{"formula": "orthorhombic Ca2Ge", "case": "at 300 K", "xc": "r²SCAN", "κ_lat (a axis) [W/mK]": 1.8, "LTC along the b-axis [W/mK]": 1.9, "κ_L along c [W/mK]": 1.7}
{"formula": "BeCu2SiTe4", "sg": "I-42m, tetragonal", "xc": "r²SCAN+rVV10 and r²SCAN", "band center of the strongest IR absorption [cm^-1]": 319, "IR intensity of the most intense mode [km/mol]": 795, "total infrared absorption intensity [km/mol]": 1670, "largest ω_LO among the polar modes [cm^-1]": 475}
{"formula": "CoIn2O4", "sg": "Fd-3m", "case": "at 300 K", "xc": "r²SCAN+U", "wavenumber below which vibrational modes carry 50% of the heat current [cm^-1]": 48, "wavenumber below which vibrational modes carry 90% of the heat current [cm^-1]": 130}
{"formula": "MoO3", "sg": "Pc, monoclinic", "case": "electrons", "xc": "r²SCAN + SOC", "Seebeck coefficient (1e+18 cm⁻³ doping, 900 K) [μV K⁻¹]": -666, "Seebeck coefficient (1e+19 cm⁻³ doping, 900 K) [μV K⁻¹]": -468, "Seebeck coefficient (1e+20 cm⁻³ doping, 900 K) [μV K⁻¹]": -270, "Seebeck coefficient (1e+21 cm⁻³ doping, 900 K) [μV K⁻¹]": -83}
{"formula": "Pb2Rh3Se2", "sg": "R-3m, rhombohedral", "xc": "PBEsol + SOC", "ħω_p [eV]": 2.8, "root-mean-square Fermi velocity [×10⁶ m/s]": 0.35, "spin-summed density of states at the Fermi energy [per eV per atom]": 0.47, "Eliashberg coupling constant λ": 0.52, "electron–phonon transport coupling constant λ_tr": 0.56, "phonon energy ħω where cumulative λ_tr(ω) reaches λ_tr/2 [meV]": 8.3}
{"formula": "BeCdO2", "sg": "I-42d, tetragonal", "xc": "r²SCAN", "remark": "signs depend on the cell's orientation", "linear electrooptic coefficient r63 (ionic term) [pm/V]": 1.14, "linear electrooptic coefficient r41 (ionic term) [pm/V]": 1.11}
{"formula": "Cs2S2", "sg": "Immm, orthorhombic", "xc": "r²SCAN and r²SCAN+rVV10", "optical dielectric constant": 2.98, "lattice contribution to the static dielectric constant": 2.09, "refractive index (RI)": 1.73, "double refraction": 0.081, "below-bandgap Fresnel reflectance": 0.071, "electronic dipole polarizability [Å³ per formula unit]": 15.7}
{"formula": "V2Zn3O8", "sg": "C2/c, monoclinic", "xc": "r²SCAN", "lattice dilation term of the bandgap temperature coefficient at room temperature [meV/K]": 0.08, "band gap shift due to zero-point lattice expansion [meV]": 8, "lattice-expansion term of the band-gap renormalisation at room temperature [meV]": 25}